gas-phase oxidative addition CoCp(CO) + N2H4 → Co(NH2)2Cp(CO); ωB97M-V//ωB97X-D3(BJ) (remark: this method missed its lab check on transition metals' reaction enthalpies); enthalpy change of the reaction at 298 K -32.0 kJ mol⁻¹; reaction Gibbs energy ΔrG at 100 °C and 1 bar 35.0 kJ mol⁻¹; reaction Gibbs energy ΔrG at 200 °C and 1 bar 52.5 kJ mol⁻¹; reaction Gibbs energy ΔrG at 300 °C and 1 bar 69.6 kJ mol⁻¹; reaction Gibbs energy ΔrG at 400 °C and 1 bar 86.4 kJ mol⁻¹
the gas-phase abstraction AlCl3 + H → AlCl2 + HCl; r²SCAN-D4//ωB97X-D3(BJ); enthalpy change of the reaction at 298 K 47.9 kJ mol⁻¹